{"compound": "double perovskite ReCaBa2O6", "space_group": "I4/m", "system": "vanadium on the Re site, 1 in every 4 substituted", "method": "rev-vdW-DF2", "electronic DOS in a window of about ±0.4 eV centered on the Fermi energy [states/eV per atom]": 0.340}
{"compound": "MgCd2SSe2", "space_group": "Immm", "system": "neutral Mg vacancy, 30-atom cell, from the pure elements", "method": "r2SCAN+D4", "remark": "doubtful: it includes the strain energy of another functional's geometry", "defect formation enthalpy ΔHf [eV]": 4.52}
{"compound": "AlIn5P4Sb2", "space_group": "Pmm2", "system": "neutral Al on the Sb site, 24-atom host supercell, chemical potentials taken from the elemental phases", "method": "r²SCAN", "remark": "doubtful", "defect formation enthalpy ΔHf [eV]": 2.05}
{"compound": "IrCu3", "space_group": "P63/mmc", "method": "SevenNet-l3i5 (machine-learned potential)", "ΔEf [eV atom⁻¹]": 0.19}